Computed values

- Li2ZnCdIn2Se6 (P1): PBEsol+D3(BJ) (remark: doubtful: it includes the strain energy of another functional's geometry) LiCdInSe$_{3}$–LiZnInSe$_{3}$ mixing energy (Cm endmembers as reference) 1.000 meV atom⁻¹